Simulation summary

formula  symmetry  system  method  minimum direct G0W0 band gap (r2SCAN starting point) [eV]  ΔEg (direct minus fundamental, G0W0 from r²SCAN) [eV]
K4PN3  R3  start: r²SCAN  G0W0@r2SCAN  2.85  0.16